compound  space group  case  functional  remark  result
ScNbO4  #115  -  r²SCAN  -  volume 10.6 Å³/atom
CuWS4  #13  under an applied pressure of 4 GPa  HSE  -  calculated bandgap energy 0.00 eV
HfSn2Se3S3  #146  -  rev-vdW-DF2  -  ΔHf -0.73 eV/atom
KSnSb  #186  -  LDA  -  ΔHf -0.35 eV/atom
MgNi4Ga3  #166  -  MACE-MPA-0 (machine-learned potential)  -  bulk modulus K 135 GPa
AgRu2Al3In  #38  -  PET-OMAD-S (machine-learned potential)  -  ΔHf -0.19 eV/atom
Sr3Ta2O3S4  #173  constrained to the Ba3Ta2O3S4 lattice  HSE  -  calculated bandgap energy 0.00 eV
C14H8S2  #14  under an applied pressure of 2 GPa  HSE06+D3  -  me* 1.62 m0
Na2PdI6  R-3  -  PET-MAD-S 1.6+D3(BJ) (machine-learned potential)  -  lowest ω_opt(Γ) (< 0 if imaginary) 40.34 1/cm
MgCdZnSnS4  I-4  -  r²SCAN  -  volume 24.8 Å³/atom
Co3Au3Sn2  Pm  -  GGA-PBEsol  -  magnetic moment per atom 0.00 μ_B/atom
RhNi7  #225  (001) biaxial strain, ε = -0.8%  r²SCAN  -  magnetic moment per atom 0.76 μ_B/atom
NaBaHfNbO6  #216  -  GGA-PBEsol  -  lowest ω_opt(Γ) (< 0 if imaginary) -45.74 1/cm; mean electronic dielectric constant ε∞ 5.106; static refractive index n(0) averaged over directions 2.260; birefringence (ne − no) 0.000
WMoP2Sb2  Cm  +2.4% biaxial strain in the (001) plane  MACE-MPA-0 (machine-learned potential)  -  volume 18.2 Å³/atom
PbC2O4  #15  (010) biaxial strain, ε = -0.8%  r²SCAN+rVV10  doubtful  direction-averaged hole mass mh (harmonic mean) 1.690 m0
Sn5SiN8  #166  constrained to the Sn5GeN8 lattice  GLLB-SC  -  me* 0.13 m0